| Crystal | Symmetry | Functional | Remark | Mixing energy relative to BaPbTi2O6 and BaSnTi2O6 in the I4mm structure [meV/atom] |
|---|---|---|---|---|
| orthorhombic Ba2 O12 Pb1 Sn1 Ti4 | Amm2 | rSCAN | doubtful: it includes the strain energy of another functional's geometry | -2.273 |